Q: What does r2SCAN+rVV10 give for the (112) Ga₂GeN₄Zn surface (space group I4̄2m) (remark: may be polar)?
A: The surface energy is 2.8 J/m2.